Calculated properties

SSeSn, nanosheet by r2SCAN => E_f -0.45 eV atom⁻¹
RuSe2 [P-3m1, trigonal] by PET-OMAD-S (machine-learned potential) (remark: doubtful: it includes the strain energy of another functional's geometry) => E_f -0.18 eV atom⁻¹ [experimental value: RuSe2 (Pa-3): formation enthalpy = -175.3 kJ/mol (298 K)]